compound; system; method; result
intermediate INT1 of aqueous-phase Si–N bond scission by OH⁻ in the Si3N4 model cluster SiF3-NHSiH3; "2 further explicit waters, etchant at 1 mol/L, associative path; at this point: adduct"; B3LYP-D4/C-PCM; "Si-N bond distance (bond to the leaving group) 1.737 Å; new Si–O bond length 1.684 Å; entering group–reaction centre–leaving group bond angle 125 deg"
transition state of the first step of aqueous silicon–nitrogen bond cleavage by HF in the silicon nitride model compound SiF3–NHSiH3; "1 further explicit water, etchant at 1 mol/L, associative path; at this point: Si-F forms and H transfer"; B3LYP-D4/C-PCM; "Si-N bond distance (bond to the leaving group) 1.683 Å; modulus of the imaginary frequency ωi 207 cm⁻¹; silicon–fluorine separation along the forming bond 2.195 Å; angle between the forming bond and the leaving-group bond 82 deg"
third intermediate in the aqueous cleavage of the Si-N bond of Si(NH2)2(OH)-NH2 (a cluster model of silicon nitride) by HF with HCl; "3 further explicit waters, etchant at 1 mol/L, its parts already together, associative path; at this point: adduct"; B3LYP-D4/C-PCM; Si-N bond distance (bond to the leaving group) 1.839 Å
the product complex of the gas-phase silylation Nb(N(CH3)2)5 + Si2H6 → Nb(N(CH3)2)4(SiH3) + SiH3N(CH3)2; singlet; ωB97X-D3(BJ); "Si–N separation for the bond created by the reaction 1.72 Å; silicon-nitrogen bond order from Mayer analysis for the bond that the reaction forms 1.07"
fifth transition state in the aqueous cleavage of the Si-N bond of SiF3-N(SiH3)2 (a cluster model of silicon nitride) by H3PO4; "2 further explicit waters, etchant at 1 mol/L, associative path; at this point: H transfer"; B3LYP-D4/C-PCM; "Si-N bond distance (bond to the leaving group) 1.994 Å; modulus of the imaginary frequency ωi 234 cm⁻¹"
the second intermediate in the aqueous cleavage of the Si-N bond of Si(OH)2F-NHSiH3 (a cluster model of silicon nitride) by HF with H3PO4; "3 further explicit waters, etchant at 1 mol/L, its parts already together, associative path; at this point: adduct"; B3LYP-D4/C-PCM; Si-N bond distance (bond to the leaving group) 1.986 Å
third transition state in the aqueous cleavage of the Si-N bond of Si(NH2)2(OH)-NH2 (a cluster model of silicon nitride) by F⁻; "3 further explicit waters, etchant at 1 mol/L, associative path; at this point: H transfer"; B3LYP-D4/C-PCM; "Si-N bond distance (bond to the leaving group) 1.759 Å; modulus of the imaginary frequency ωi 540 cm⁻¹"
the third intermediate in the aqueous cleavage of the Si-N bond of Si(NH2)2(OH)-N(SiH3)2 (a cluster model of silicon nitride) by HF with HCl; "3 further explicit waters, etchant at 1 mol/L, its parts already together, associative path; at this point: adduct"; B3LYP-D4/C-PCM; "Si-N bond distance (bond to the leaving group) 1.800 Å; new Si–F bond length 1.701 Å; entering group–reaction centre–leaving group bond angle 93 deg"
second intermediate for Si-N bond breaking in wet etching of silicon nitride by aqueous HF2⁻ (cluster model Si(OH)3-NHSiH3); "no further explicit waters, etchant at 1 mol/L, associative path; at this point: adduct"; B3LYP-D4/C-PCM; "Si-N bond distance (bond to the leaving group) 2.010 Å; new Si–F bond length 1.712 Å; entering group–reaction centre–leaving group bond angle 176 deg"
the second intermediate in the aqueous cleavage of the Si-N bond of SiF3-N(SiH3)2 (a cluster model of silicon nitride) by HF2⁻; "6 further explicit waters, etchant at 1 mol/L, associative path; at this point: adduct"; B3LYP-D4/C-PCM; Si-N bond distance (bond to the leaving group) 1.829 Å
second transition state in the aqueous cleavage of the Si-N bond of Si(OH)-NH at a corner of the cage Si4(NH)6, whose other corners bear H (a cluster model of silicon nitride) by F⁻; "3 further explicit waters, etchant at 1 mol/L, associative path; at this point: Si-N breaks and 2 H transfers"; B3LYP-D4/C-PCM; "Si-N bond distance (bond to the leaving group) 1.975 Å; modulus of the imaginary frequency ωi 1042 cm⁻¹"
the second transition state in the aqueous cleavage of the Si-N bond of Si(OSiH3)(NH2)2-NHSiH3 (a cluster model of silicon oxynitride) by water (helped by NH3); "3 further explicit waters, etchant at 1 mol/L, associative path; at this point: H transfer"; B3LYP-D4/C-PCM; "Si-N bond distance (bond to the leaving group) 1.747 Å; modulus of the imaginary frequency ωi 786 cm⁻¹"
the second intermediate in the aqueous cleavage of the Si-N bond of SiF3-NHCH3 (a cluster model of SiCN) by HF2⁻; "3 further explicit waters, etchant at 1 mol/L, associative path; at this point: adduct"; B3LYP-D4/C-PCM; Si-N bond distance (bond to the leaving group) 1.907 Å
fifth transition state in the aqueous cleavage of the Si-N bond of Si(OSiH3)(NH2)2-NHSiH3 (a cluster model of silicon oxynitride) by two HF; "3 further explicit waters, etchant at 1 mol/L, its parts already together, associative path; at this point: 2 H transfers"; B3LYP-D4/C-PCM; "Si-N bond distance (bond to the leaving group) 1.880 Å; modulus of the imaginary frequency ωi 1012 cm⁻¹"
product complex of the gas-phase reaction Si(CH3)2(N(CH3)2)2 + Si(OH)3(Si(OH)3) → Si(CH3)2(N(CH3)2)(Si(OH)3) + Si(OH)3(N(CH3)2); "singlet; second reactant: a molecular model of an oxygen vacancy, which is an Si-Si bond; surface modeled: silica"; ωB97X-D3(BJ); "scissile Si–N bond distance 4.86 Å; MBO(Si–N) for the bond broken during the reaction 0.00; length of the Si-Si bond cleaved in the reaction 4.08 Å; Mayer bond index of the scissile Si–Si bond 0.00; Si–Si distance (bond formed in the reaction) 2.33 Å; bond order (Mayer) of the Si-Si bond created by the reaction 0.89"
ligand swap between SiH[N(CH3)2]3 and GeH4 in the gas phase, forming SiH2[N(CH3)2]2 + GeH3N(CH3)2; -; ωB97X-D3(BJ); "Si–N bond distance (reacting bond, first reactant) 1.72 Å; Si–N Mayer bond order in the first reactant (reacting bond) 1.14; Hirshfeld charge of Si in the first reactant 0.41 e; length of the germanium–hydrogen bond that reacts in the second reactant 1.53 Å; Mayer bond order of the second reactant's reacting germanium–hydrogen bond 0.96; Hirshfeld charge of the germanium atom in the second reactant 0.24 e"